{"compound": "MgY2SiN4", "space_group": "I-42m", "method": "WC", "theoretical E_g (direct) [eV]": 2.076}